Calculated properties

1. amorphous InGaZnO4 of low density (5.53 g/cm³), O atom (bonded to 2 In and 2 Zn; 3.96 Å from the defect) at interstitial H (charge +1; as a hydroxyl; nearest metals In at 2.6 Å, In at 2.6 Å, Ga at 2.8 Å, Zn at 3.1 Å and In at 3.1 Å): DFT (r2SCAN) (remark: not checked against measurements; a learned potential made the glass; includes a lasting rearrangement of the glass; without the cell's charged background, about 0.2 eV higher per unit of positive charge; with the core hole its sign may differ) initial-state O 1s core-level shift (CLS) from the mean O binding energy in the defect-free film 0.29 eV, O 1s BE shift (initial state only, same atom, defective minus pristine) 0.00 eV
2. gaseous FeF2(CO)⁺, sextet, cation of: carbonyldifluoroiron: ωB97X-D3(BJ) E_ZPE 0.312 eV, lowest harmonic vibrational frequency 49 cm^-1, highest harmonic frequency ω_max 2387 cm^-1
3. an extra Zr atom in amorphous Ru50Ta50, relaxed from the largest voids, mean over sites: DFT (r2SCAN) (remark: not checked against measurements; a learned potential made the glass; some hops end in hardly any well) solution energy at the transition state of the lowest-barrier hop (bulk Zr reference) 2.14 eV
4. O vacancy in amorphous In–Ga–Zn–O with a cation ratio In:Ga:Zn of 1:3:2, no. of sampled sites that can trap electrons: 32, Fermi level position: CBM: HSE06 (relaxed in HSE06) (remark: a learned potential made the glass; not checked against measurements) fraction of sites for which q = 0 is the stable charge state 88 %, fraction of sites for which q = +2 is the stable charge state 12 %
5. m-zirconium dioxide, Ca_Zr center, M_tot = 1 μ_B at q = -1, M_tot = 0 μ_B at q = -2: hybrid DFT (HSE06) (remark: one charge is never the lowest (negative U); such energies were too low in their lab check) vertical photoluminescence energy for electron capture at charge -1 3.07 eV
6. aqueous equilibrium [Bi(C3H4N2)(H2O)7]³⁺ ⇌ [Bi(C3H4N2)(OH)(H2O)4]²⁺ + 2 H2O + H⁺, ligand, in any protonation state: pyrazole: ωB97M-V/C-PCM//B3LYP-D4 with no outer waters and a literature proton hydration energy (remark: the same calculation in ωB97M-V/SMD missed its lab check) negative base-10 logarithm of the acid dissociation constant at 25 °C -7.7
7. yttrium–hafnium neutral-atom pair in isolation, lowest state found, E(AB) − E(A) − E(B): scalar-relativistic r2SCAN (remark: not checked against measurements) potential energy of interaction with the atoms 0.35 Å apart 9490.2 eV, potential energy of interaction with the atoms 0.4 Å apart 6501.4 eV, potential energy of interaction with the atoms 0.45 Å apart 4581.9 eV, potential energy of interaction with the atoms 0.5 Å apart 3261.1 eV, potential energy of interaction with the atoms 0.6 Å apart 1700.2 eV, potential energy of interaction with the atoms 0.7 Å apart 960.0 eV
8. aqueous-phase H3O⁺-promoted hydrolysis of the Si–N linkage in a Si(OSiH3)2(OH)-NHSiH3 cluster representing silicon oxynitride, associative pathway, 3 additional explicit waters, etchant concentration 1 mol/L: ωB97M-V/C-PCM//B3LYP-D4 (remark: this method missed its lab check; ωB97M-V's Si-N barriers are far below those from measured etch rates) effective activation Gibbs energy at 25 °C (maximum rise above the lowest preceding minimum, reactants included) 43.8 kJ/mol, log10 of the Eyring rate constant per bond (s⁻¹) at 25 °C and 1 M etchant 5.1
9. outward diffusion of O at the Al-terminated θ-CuAl2(001) surface, the most weakly bound atom of an adsorbed layer of 9.6 O atoms/nm² (7 per cell), with the others left on the surface, from its most stable site up to 2.15 Å deep to that on the surface: BEEF-vdW on rescaled rev-vdW-DF2 geometries (remark: not checked against measurements; the layer reconstructs the surface, and other reconstructions may be lower; a host atom moved far off its site; a whole plane shifted sideways, so it may depend on the slab's size) overall barrier height excluding zero-point energy 0.86 eV
10. the gas-phase reaction Nb(OtBu)5 → Nb(OtBu)4 + OtBu: ωB97M-V//PBE0-D3(BJ) (remark: not checked against measurements) bond dissociation enthalpy, ΔH_298 352.5 kJ/mol, reaction free energy at 298 K and 1 bar 292 kJ/mol, reaction free energy at 500 K and 1 bar 250 kJ/mol, reaction free energy at 700 K and 1 bar 208 kJ/mol
11. low-cristobalite SiO2(101) with 4.9 single silanol groups per square nanometre, reaction B-O-H* + HfCl4 → B-O-HfCl3* + HCl (next cycle's ligand exchange; following O-H* + BCl3 → O-BCl2* + HCl and then O-BCl2* + H2O → O-BCl(OH)* + HCl and then O-BCl(OH)* + H2O → O-B(OH)2* + HCl; the grafted B is bonded to one O of the surface), cell cross-section 1.63 nm² parallel to the surface: transition-state theory on ωB97M-V//r2SCAN+rVV10 (remark: r2SCAN+rVV10 missed its lab check on barriers; the products lie above the transition state) log10 of the rate in s⁻¹ per unoccupied site for gas-phase reactant at 1 Torr crossing the barrier at 400 °C 4.1, log₁₀ of the first-order rate constant for reaction from the adsorbed state, in s⁻¹, at 100 °C 3.6, log₁₀ of the first-order rate constant for reaction from the adsorbed state, in s⁻¹, at 200 °C 5.6, log₁₀ of the first-order rate constant for reaction from the adsorbed state, in s⁻¹, at 300 °C 6.9, log₁₀ of the first-order rate constant for reaction from the adsorbed state, in s⁻¹, at 400 °C 7.8
12. the gas-phase oxidative addition IrCp(CO) + SiH2Cl2 → Ir(SiH2Cl)CpCl(CO): ωB97X-D3(BJ) Hirshfeld atomic charge q(Ir) in the product 0.12 e
13. zirconium diboride in P6/mmm, #191, vacancy-mediated W diffusion, replacing zirconium, with a zirconium-site vacancy as its partner: DFT (r2SCAN) (remark: not checked against measurements; activation energies built on it missed their lab check) barrier to migration parallel to the (001) plane 6.70 eV, upper bound on the 3D migration barrier 8.42 eV, highest saddle-point energy for solute jumps, relative to the most stable solute–vacancy pair 6.70 eV
14. titanium disilicide in Fddd, #70, suspended (010)-oriented film, 0.62 nm in thickness,, a < b < c, 9 atomic layers thick, both surfaces Si-terminated and cut 0.72 Å above the next Ti layer, ordered Cl adlayer of 4.9 atoms/nm² on the top surface, transport along [10-1] at 300 K: DFT (r2SCAN) (remark: not checked against measurements) Sharvin conductance per unit width with EF shifted by -0.2 eV 3.12 G₀/nm, Sharvin conductance per unit width with EF shifted by -0.1 eV 2.77 G₀/nm, Sharvin conductance per unit width with EF shifted by +0.1 eV 2.70 G₀/nm, Sharvin conductance per unit width with EF shifted by +0.2 eV 3.36 G₀/nm
15. amorphous Si3N4, surface groups: 4.3 NH2/nm² + 4.3 NH/nm², reaction Ru(C6H6)(chd) → Ru(C6H6)* + chd (Ru(C6H6)(chd) = (benzene)(1,3-cyclohexadiene)ruthenium) at a full inhibitor layer of acetic acid (bound by AcOH + NH2* → C2H3O2* + NH3; 4.3 per nm²), cell footprint 1.16 nm²: rev-vdW-DF2//r2SCAN+rVV10 (remark: not checked against measurements; its edge-sharing tetrahedra may be unusually reactive; one patch of a glass that a learned potential made; the slab has a lower form) reaction energy from the separated reactants to the separated products 2.47 eV
16. Hf0.5Zr0.5O2 in space group Pca2₁ (No. 29), (001) film, -2% biaxial strain, Hf16Zr16O64 SQS cell, homogeneous polarization switching with polar and spacer layers interchanged: DFT (LDA) (remark: the same calculation in r2SCAN+rVV10 missed its lab check; real films switch at far lower fields) intrinsic coercive field from the maximum slope of the switching path, forward 15.0 MV/cm, intrinsic Ec from the steepest slope of the path (backward) 15.0 MV/cm
17. Ta-doped 2H-WSe2 (P63/mmc, 12.5% of W sites substituted, 2.0×10²¹ cm⁻³), layered crystal in bulk form, neutral dopant superlattice, r2SCAN+rVV10 cell parameters of the undoped host, SOC excluded: r2SCAN on r2SCAN+rVV10 geometries (remark: the same calculation in HSE06 missed its lab check; the sampled k-points may miss some valleys) conductivity effective mass of the undoped host with an equal hole concentration in jellium 0.911 m_0, unscreened ħω_p (undoped host, same hole concentration in jellium) 1.75 eV
18. third intermediate in the aqueous cleavage of the Ge-O bond of Ge(OH)F2-OGe(OH)3 (a cluster model of GeO2) by water, 3 further explicit waters, in pure water, associative path; at this point: adduct: B3LYP-D4/C-PCM interatomic distance r(Ge-O) for the bond to the departing group 1.866 angstrom
19. the gas-phase dissociative electron attachment e⁻ + BF2(OH) → BF(OH)⁻ + F: r2SCAN-D4//ωB97X-D3(BJ) (remark: not checked against measurements) thermochemical threshold Eth(0 K) 6.54 eV
20. ordered Hf0.5Zr0.5O2 in Pc, #7, nearest-neighbor W_Hf–v_Zr pair, ordered phase of the alloy, minimum-energy defect configuration at each q: hybrid DFT (HSE06) (remark: not checked against measurements) E(2-/3-) - E_VBM 3.60 eV, pressure derivative of the (-2/-3) level position above the valence-band maximum -6 meV/GPa, pressure dependence of the (-2/-3) level depth below EC, d(EC − ET)/dP 17 meV/GPa
21. Cl transfer from ScCp2Cl* to Al(C2H5)2* to form ScCp2* and Al(C2H5)2Cl* on Al/Sc-terminated Al3Sc(111): RPBE//rev-vdW-DF2 (remark: the path may rise further; only an estimate, as no saddle converged) activation energy relative to the separately adsorbed reactants 1.20 eV
22. amorphous HfO2 with 6.7 OH/nm², reaction C5H13O2Si* + H2O → C5H14O3Si + H* at a full inhibitor layer of trimethoxy(propyl)silane (bound by Si(nPr)(OMe)3 + H* → SiC5H13O2* + CH4O; 2.5 per nm²), cell footprint 1.19 nm²: rev-vdW-DF2//r2SCAN+rVV10 (remark: r2SCAN+rVV10 missed its lab check on layers' densities and losses; one patch of a glass that a learned potential made) reaction energy from the separated reactants to the adsorbed products -0.12 eV, reaction energy from the separated reactants to the separated products 0.95 eV, energy cost of desorbing the volatile by-product 1.07 eV
23. Li2AgIn in F-43m, #216: r2SCAN + Boltzmann transport with electron-phonon scattering (remark: this method missed its lab check on Hall coefficients for a constant mean free path) ordinary Hall effect (OHE) coefficient at 295 K (weak field, negative for electrons) 1.46 ×10⁻¹⁰ m³/C, μ_Hall (T = 295 K, e-ph scattering only) 19 cm²/(V s)
24. the reaction Rh(cyclo[C(CHCH3)CHCHCHCH])(chd)* → Rh(chd)* + cyclo[C(CHCH3)CHCHCHCH]* on Rh(211), chd: 1,3-cyclohexadiene: harmonic transition-state theory on optB88-vdW//rev-vdW-DF2 (remark: the same calculation in rev-vdW-DF2 missed its lab check on barriers) log10 kf(200 °C) in s⁻¹ 8.1, log10 kf(300 °C) in s⁻¹ 8.9, log10 kf(400 °C) in s⁻¹ 9.4, lg(k_rev/s⁻¹) at 300 °C, site-normalised, unit coverages 3.0
25. the aqueous oxidation of the Ge-H bond of GeH(GeH3)2-H (a cluster model of germanium) by H2O2, 1 further explicit water, etchant at 1 mol/L, one-step oxidation: PBE0-D3(BJ)/SMD//B3LYP-D4 (remark: this method missed its lab check; B3LYP-D4 and ωB97M-V disagree, so the saddle may be misplaced; ωB97M-V's barriers for Ge and SiGe are far above those from measured etch rates) effective activation Gibbs energy at 25 °C (maximum rise above the lowest preceding minimum, reactants included) 125.6 kJ/mol, log10 of the Eyring rate constant per bond (s⁻¹) at 25 °C and 1 M etchant -9.2
26. gallium(III) arsenide, In_Ga center: r2SCAN with HSE06 band edges only stable charge state 0.00 e
27. fragmentation of a free Fe(PF3) molecule into Fe⁺ + PF3⁻ by inelastic electron scattering: r2SCAN-D4//ωB97X-D3(BJ) (remark: not checked against measurements; a ground state's spin is unsure) thermochemical threshold Eth(0 K) 8.70 eV
28. niobium mononitride in P-6m2, #187, one H atom captured by the Nb monovacancy, H coordination: 2 Nb + 4 N, incl. E_f of the Nb vacancy, μ_H from H2(g), μ_Nb from elemental Nb: RPBE on rescaled r2SCAN geometries (remark: not checked against measurements) solution energy E_sol excluding zero-point energy 3.24 eV, dissolution energy with r2SCAN zero-point correction 3.36 eV
29. bare AlN(10-10), etch step *AlCl2 + HCl(g) → *AlCl2-Cl + H (on 1 N) (HCl splitting its H-Cl bond; once the site has reacted with 2 HCl), 0.93 nm² cell: r2SCAN+rVV10 (remark: the reference surface relaxed to a lower form; the saddle covers only a later part of the step; the site starts with other ligands than the equation's; so low a frequency is only rough) lower limit for the imaginary reaction-coordinate frequency of the activated complex 59 cm^-1
30. selenium–ruthenium neutral-atom pair in isolation, lowest state found, E(AB) − E(A) − E(B): scalar-relativistic r2SCAN (remark: not checked against measurements) potential energy of interaction with the atoms 1.3 Å apart 39.65 eV, potential energy of interaction with the atoms 1.4 Å apart 23.35 eV, potential energy of interaction with the atoms 1.5 Å apart 13.05 eV, potential energy of interaction with the atoms 1.6 Å apart 6.558 eV, potential energy of interaction with the atoms 1.8 Å apart -0.503 eV, potential energy of interaction with the atoms 2 Å apart -3.226 eV
31. an isolated pair of neutral O and Rb atoms, lowest electronic state found, spin-unrestricted: scalar-relativistic r2SCAN Nα − Nβ at R = 1.6 Å 1, Nα − Nβ at R = 1.8 Å 1, Nα − Nβ at R = 2 Å 1
32. silicon, Se_Si center, charge +1, spin 1/2, about Td symmetry, nucleus: Se with 4 Si at 2.51 to 2.54 Å, part of the defect, 2.51 Å from the atom with the most spin: r2SCAN on HSE06 geometries (remark: the isotropic part lacks core polarization; in a test radical the isotropic part was over 25% off the all-electron value) A_iso(⁷⁷Se) 1686 MHz, b(⁷⁷Se) in A∥ = a + 2b 0.00 MHz